Computed values

WMoSeTe$_{3}$ (space group P3m1), Bi$_{Mo}$ defect (site 1 of 2), 1 in 6
functional: HSE06
theoretical highest occupied to lowest unoccupied eigenvalue gap: 0.000 eV